First-principles data

H4MnO2Cl2 (C2/m) was studied in DFT-HSE06 (remark: not the ground state), where its net magnetization equals 0.56 μB/atom.
Within MACE-MPA-0 (machine-learned potential), an In-for-Mg substitution in Mg₂SiO₄ (Fd3̄m) (1 of 16 replaced) is found to have a substitutional energy of 4.09 eV.
The neutral K self-interstitial in anti-K2NiF4-type K₄OBr₂ (35-site supercell, all Δμ = 0 relative to the elemental phases) was studied in DFT-PBEsol, where its ΔEf equals 1.08 eV.
the Ru₃Ga₂Al (010) surface (Cmmm) (6.3 Å thick layer) was studied in BLYP, where its E_vac − EF equals 4.12 eV.
In₄AsSb₃ (I4̄2m) was studied in OFR2, where its calculated band gap equals 0.00 eV.
Nb₃In (Pm3̄n) was studied in optB86b-vdW, where its density of states within about 0.4 eV of the Fermi energy equals 1.335 states/eV per atom.
Within TM, gray tin (Sn) is found to have a density of states within about 0.4 eV of the Fermi energy of 0.079 states/eV per atom.
Ti₂ZrMoC₄ (R3m) was studied in DFT (LDA), where its density of states within about 0.2 eV of the Fermi energy equals 0.295 states/eV per atom.
AuCuIn₄ (P4/mmm) was studied in HSE12+SOC, where its volume equals 22.2 A^3/atom.
Within PET-OMAD-S (machine-learned potential), a neutral Sc-on-Ir antisite in Sc₃Ir₂Cu (P4/mmm) (24-site supercell, all Δμ = 0 relative to the elemental phases) is found to have a ΔEf of 2.61 eV.
the MoRhPt (110) surface (I4mm) (5.8 Å thick layer) was studied in DFT-r2SCAN, where its density of states within about 0.2 eV of the Fermi energy equals 1.152 states/eV per atom.
the ZnAl (110) surface (P4/mmm) (7.9 Å thick layer) was studied in DFT-PBEsol, where its surface energy σ equals 1.05 J/m^2.
A neutral O-site vacancy (site 3 of 8) in ZrTi₂GeO₈ (Cm) (supercell size: 36 atoms) was studied in DFT-HSE06, where its calculated widest band gap in the vicinity of the Fermi level equals 2.727 eV and its calculated electronic gap between occupied and empty levels equals 2.727 eV.
Within DFT-r2SCAN, a neutral Cr vacancy in TiCrC2 (P63/mmc) (32-atom cell) is found to have a density of states within about 0.4 eV of the Fermi energy of 0.396 states/eV per atom.
the LaNiGe (112̄0) surface (P6₃/mmc) (4.1 Å thick layer) was studied in HISS, where its calculated band gap equals 0.00 eV.
Within DFT-HSE06, Ti₄P₅ (I4/m) (remark: doubtful: it includes the strain energy of another functional's geometry) is found to have a heat of formation of -1.00 eV per atom.
the CaAu₄Ag₂ (101) surface (I4/mmm) (4.3 Å thick layer) was studied in DFT (LDA), where its calculated band gap equals 0.00 eV.
A neutral Au vacancy in Au2GeSb (R-3m) (28-atom cell) was studied in DFT-r2SCAN, where its density of states within about 0.4 eV of the Fermi energy equals 0.427 states/eV per atom.
The (110) surface of Ru2Co3Al5 (P4/mmm) (8.2 Å film) was studied in PET-OMat-S (machine-learned potential), where its surface energy σ equals 2.09 J/m^2.
Within DFT (LDA), Sc2Te3 (C2/m) is found to have a calculated electronic gap between occupied and empty levels of 0.000 eV.
A S-for-N substitution (site 3 of 4) in Hf₇ZrN₈ (P1̄) (1 of 16 replaced) was studied in rev-vdW-DF2 (remark: doubtful: it includes the strain energy of another functional's geometry), where its substitutional energy equals 3.09 eV.
Within DFT-PBEsol, a neutral C interstitial in NbIr7 (Fm-3m) (32-atom cell) is found to have a density of states within about 0.4 eV of the Fermi energy of 0.718 states/eV per atom.
Pt₂Ni₅ (I4/mmm) was studied in DFT-PBEsol, where its heat of formation equals 0.02 eV per atom.
HfCoNiIn (F4̄3m) was studied in BEEF-vdW, where its density of states within about 0.4 eV of the Fermi energy equals 0.766 states/eV per atom, its spin polarization near EF equals -13.59 % and its highest spin moment of any atom equals 0.740 μB.
The (001) surface of Pb2CdS3 (Immm) (12.1 Å film) was studied in DFT-PBEsol, where its surface energy σ equals 0.38 J/m^2.
InGa₂AsSb₂ (P3m1) was studied in WC, where its calculated electronic gap between occupied and empty levels equals 0.000 eV.
Within MACE-MPA-0 (machine-learned potential), the CaHgSn (101̄0) surface (P6₃mc) (8.3 Å thick layer) is found to have a surface energy σ of 0.76 J/m^2.
the Pb₅SSe₃Te (010) surface (Cm) (8.7 Å thick layer) was studied in mBEEF, where its CBM depth below vacuum equals 3.54 eV.
Within HISS+SOC, the (100) surface of BaMgS2 (Pnma) (3.6 Å film) (remark: doubtful: it includes the strain energy of another functional's geometry) is found to have a surface energy σ of 0.57 J/m^2.
CoCuAl (F-43m) was studied in DFT-PBEsol, where its density of states within about 0.4 eV of the Fermi energy equals 1.128 states/eV per atom.
Within DFT-r2SCAN, Mo substituting for Sc (site 1 of 2) in Sc2S3 (Fddd) (1 in 16) is found to have a net spin magnetization integrated over the cell of 3 μB and a highest spin moment of any atom of 2.072 μB.
Within DFT-HSE06, Pb₅SnSSe₅ (P1) is found to have a calculated widest band gap in the vicinity of the Fermi level of 0.646 eV and a calculated electronic gap between occupied and empty levels of 0.646 eV.